Simulation summary

PET-MAD-S 1.6 (machine-learned potential) predicts that Hf₄GaGeSi₂ (P-6m2, no. 187) (remark: without LO-TO splitting) has a highest phonon wavenumber at q = 0 (without LO–TO splitting) of 388 cm⁻¹.